First-principles data

Crystal  Space group  Case  Functional  Remark  Result
sinoite (Si2ON2)  -  substitutional Na on the Si site  r2SCAN  the spin is unsure; this charge state isn't settled  local magnetic moment on the Na atom in charge state -1, within its PAW sphere 0.00 μB
inverse spinel Zn2SnO4  P4122, No. 91  substitutional Na on the Sn site  r2SCAN  this charge state isn't settled  local magnetic moment on the Na atom in charge state 0, within its PAW sphere 0.00 μB; local magnetic moment on the Na atom in charge state -2, within its PAW sphere 0.00 μB